First-principles data

tetragonal TaPt6Al intermetallic (space group P4/mmm); GGA-PBEsol; compression modulus: 268 GPa
tetragonal YC2 (space group I4/mmm), (001)-plane biaxial strain: -1%; HSE (remark: without LO-TO splitting); highest phonon wavenumber at q = 0 (without LO–TO splitting): 1718 cm-1
tetragonal Au4Al3 intermetallic (space group I4/mmm); r²SCAN; lowest optical-branch frequency at the BZ center (negative for an imaginary mode): 38.47 cm-1
orthorhombic NiRu3Co4 intermetallic (space group C222); GGA-PBEsol; DOS within ~0.2 eV of E_F: 1.358 states/eV per atom; spin polarization near the Fermi level: -7.17 %; polycrystalline shear modulus in the Voigt-Reuss-Hill approximation: 154.3 GPa; modulus of elasticity (Hill average): 389.5 GPa; largest atomic spin magnetic moment: 1.151 μB; Poisson's ratio ν_H in the Hill approximation: 0.262